{"compound": "Cs3MgCl5", "space_group": "I4/mcm", "method": "r2SCAN+U, scaled to measurement", "Mn²⁺ luminescence energy from r2SCAN+U [eV]": 2.31}
{"compound": "BaY4In5", "space_group": "P4/mmm", "system": "(001) surface", "method": "GGA-PBE", "workfunction [eV]": 2.01}